Calculated properties

* La4Al2O (space group I4/mmm), on the lattice of La4In2O: MACE-MPA-0 (machine-learned potential) elastic constant C$_{44}$ 16.96 GPa, ν (Hill average) 0.276, longitudinal sound velocity v$_l$ (polycrystalline) 3.793 km/s, aggregate shear-wave velocity V$_S$ 2.111 km/s, elastic Debye temperature θ$_D$ 226.5 K